Within r2SCAN on PBEsol geometries, randomly placed Sn atoms on Si sites in CoSi2 (Fm-3m) (5.8 per 100 lattice sites, or 9% of the Si sites) is found to have a rough share of the projected density of states at the Fermi level (on Co) of 76 %, a rough share of the projected density of states at the Fermi level (on Si) of 19 % and a rough share of the projected density of states at the Fermi level (on Sn) of 5 %.